{"formula": "defect chalcopyrite mercury indium selenide", "xc": "r2SCAN+rVV10", "ρ [g/cm^3]": 6.20, "energy relative to the most stable decomposition products [meV atom⁻¹]": -22, "cohesive energy (E_coh) [eV/atom]": 2.98, "observed": "density 6.3 g/cm³ (defect chalcopyrite)"}
{"formula": "Ba2CdO3", "sg": "Cmc21", "xc": "r2SCAN", "ρ [g/cm^3]": 6.01, "energy relative to the most stable decomposition products [meV atom⁻¹]": 70, "cohesive energy (E_coh) [eV/atom]": 4.48}
{"formula": "CuMg4O5", "sg": "P21/m", "xc": "r2SCAN+U", "ρ [g/cm^3]": 4.24, "energy relative to the most stable decomposition products [meV atom⁻¹]": 18}
{"formula": "Ge2NbOF7", "sg": "Pc", "xc": "r2SCAN+rVV10", "ρ [g/cm^3]": 3.53, "energy relative to the most stable decomposition products [meV atom⁻¹]": 76, "cohesive energy (E_coh) [eV/atom]": 4.81}
{"formula": "LiZn3InS5", "sg": "P1", "xc": "r2SCAN+rVV10", "ρ [g/cm^3]": 3.88, "energy relative to the most stable decomposition products [meV atom⁻¹]": 13, "cohesive energy (E_coh) [eV/atom]": 3.49}
{"formula": "BaSr2La2YTe6", "sg": "P-3m1", "xc": "r2SCAN+rVV10", "ρ [g/cm^3]": 5.69, "energy relative to the most stable decomposition products [meV atom⁻¹]": 30, "cohesive energy (E_coh) [eV/atom]": 4.71, "total density of states (TDOS) at EF [per eV per atom]": 0.35}
{"formula": "CsSc9Se12", "sg": "P31m", "xc": "r2SCAN", "ρ [g/cm^3]": 4.16, "energy relative to the most stable decomposition products [meV atom⁻¹]": 44, "cohesive energy (E_coh) [eV/atom]": 4.95, "total density of states (TDOS) at EF [per eV per atom]": 0.32}
{"formula": "La4ON", "sg": "P4/nmm", "xc": "r2SCAN", "ρ [g/cm^3]": 6.59, "energy relative to the most stable decomposition products [meV atom⁻¹]": 42, "cohesive energy (E_coh) [eV/atom]": 5.43, "total density of states (TDOS) at EF [per eV per atom]": 0.46}
{"formula": "CaAgReO5", "sg": "P4/nmm", "xc": "r2SCAN", "ρ [g/cm^3]": 5.34, "energy relative to the most stable decomposition products [meV atom⁻¹]": 38, "cohesive energy (E_coh) [eV/atom]": 5.24}
{"formula": "SrSc11Zr4N16", "sg": "I4/mmm", "xc": "r2SCAN", "ρ [g/cm^3]": 5.12, "cohesive energy (E_coh) [eV/atom]": 6.58, "total density of states (TDOS) at EF [per eV per atom]": 0.119}
{"formula": "Ag2CuReO4Te", "sg": "P212121", "xc": "r2SCAN", "ρ [g/cm^3]": 5.74, "energy relative to the most stable decomposition products [meV atom⁻¹]": 54, "cohesive energy (E_coh) [eV/atom]": 4.33}
{"formula": "KNi2TiO3(AsO4)", "sg": "R-3", "xc": "r2SCAN+U+rVV10", "ρ [g/cm^3]": 4.26, "energy relative to the most stable decomposition products [meV atom⁻¹]": 5}
{"formula": "SrAs2O6", "sg": "P-31m", "xc": "r2SCAN", "ρ [g/cm^3]": 4.93, "energy relative to the most stable decomposition products [meV atom⁻¹]": -93, "cohesive energy (E_coh) [eV/atom]": 4.66}
{"formula": "Sr3GeS", "sg": "Pnma", "xc": "r2SCAN", "ρ [g/cm^3]": 3.65, "cohesive energy (E_coh) [eV/atom]": 3.75}
{"formula": "La2Te2O7", "sg": "Fd-3m", "xc": "r2SCAN", "ρ [g/cm^3]": 6.40, "energy relative to the most stable decomposition products [meV atom⁻¹]": 207, "cohesive energy (E_coh) [eV/atom]": 5.13}
{"formula": "Ba9Ni4Sn5O27", "sg": "R-3m", "xc": "r2SCAN", "ρ [g/cm^3]": 6.48, "energy relative to the most stable decomposition products [meV atom⁻¹]": 39, "cohesive energy (E_coh) [eV/atom]": 5.09}